Formula & Space group & Case & experimental value & Theory & Result \\
\hline
WAs$_{2}$ & C2/m, #12 & - & - & r2SCAN & ρ$_{calc}$ 10.86 g cm⁻³; E$_{compound}$ − E$_{competing}$ phases 17 meV/atom; atomisation energy per atom 4.63 eV atom⁻¹; Fermi-level density of states 0.35 per eV per atom \\
AgCd$_{7}$Sn$_{8}$Sb$_{8}$As$_{8}$ & P1, #1 & - & - & r2SCAN+rVV10 & ρ$_{calc}$ 5.76 g cm⁻³; E$_{compound}$ − E$_{competing}$ phases 35 meV/atom; atomisation energy per atom 2.80 eV atom⁻¹; Fermi-level density of states 0.22 per eV per atom \\
PrBi$_{7}$Sn$_{6}$O$_{24}$ & P1, #1 & - & - & r2SCAN & ρ$_{calc}$ 8.28 g cm⁻³; E$_{compound}$ − E$_{competing}$ phases 67 meV/atom \\
Rb2HgPdBr6 & I4/mmm & - & - & r2SCAN+rVV10 & ρ$_{calc}$ 4.93 g cm⁻³; E$_{compound}$ − E$_{competing}$ phases 19 meV/atom; atomisation energy per atom 2.67 eV atom⁻¹ \\
LiNi$_{5}$Ge$_{3}$ & P6$_{3}$/mcm, #193 & - & - & r2SCAN & ρ$_{calc}$ 8.13 g cm⁻³; E$_{compound}$ − E$_{competing}$ phases 49 meV/atom; atomisation energy per atom 4.30 eV atom⁻¹; Fermi-level density of states 0.49 per eV per atom \\
spinel CdAl2S4 & Fd-3m & - & density 3.65 g/cm³ (spinel, metastable high-pressure phase, X-ray density) & r2SCAN+rVV10 & ρ$_{calc}$ 3.61 g cm⁻³; E$_{compound}$ − E$_{competing}$ phases -26 meV/atom; atomisation energy per atom 4.17 eV atom⁻¹ \\
CaMg$_{11}$Pd & C2/m, #12 & - & - & r2SCAN & ρ$_{calc}$ 2.32 g cm⁻³; E$_{compound}$ − E$_{competing}$ phases 25 meV/atom; atomisation energy per atom 2.06 eV atom⁻¹; Fermi-level density of states 0.54 per eV per atom \\
Pm$_{4}$HgSe$_{3}$ & I4/mmm, #139 & - & - & PBEsol & ρ$_{calc}$ 8.12 g cm⁻³; E$_{compound}$ − E$_{competing}$ phases 5 meV/atom; Fermi-level density of states 0.35 per eV per atom \\
HfTaC$_{2}$ & R$\bar{3}$m, #166 & spin-paired calculation & Ta0.5Hf0.5C (alloy, rock salt, Fm-3m): density 13.6 g/cm³ (X-ray diffraction) & r2SCAN & ρ$_{calc}$ 13.58 g cm⁻³; atomisation energy per atom 8.32 eV atom⁻¹; Fermi-level density of states 0.27 per eV per atom \\
Nb$_{2}$Ni$_{7}$ & C2/m, #12 & - & - & r2SCAN & ρ$_{calc}$ 9.27 g cm⁻³; E$_{compound}$ − E$_{competing}$ phases 8 meV/atom; atomisation energy per atom 5.29 eV atom⁻¹; Fermi-level density of states 0.66 per eV per atom \\
Ba4Ru3O10 & Cmce & - & - & r2SCAN & ρ$_{calc}$ 6.69 g cm⁻³; E$_{compound}$ − E$_{competing}$ phases -13 meV/atom; atomisation energy per atom 5.43 eV atom⁻¹ \\
Pb$_{2}$TmSbO$_{6}$ & R$\bar{3}$, #148 & - & - & HSE06 & ρ$_{calc}$ 9.46 g cm⁻³; E$_{compound}$ − E$_{competing}$ phases 40 meV/atom \\